Crystal	Space group	Theory	Result
Al3SbAs2	P3m1	GGA-PBE	me* 0.09 m_e
O4 Si1 Ti1	Cmmm	GW (G0W0@LDA)	calculated minimum direct energy gap 2.869 eV
Cr4 Fe1 O14 Sr5	P-3m1	r²SCAN	largest on-site spin moment 3.910 μ_B
Gd1 Ge1 Pt1	Pnma	PBE+U	magnetization M 2.39 Bohr magnetons per atom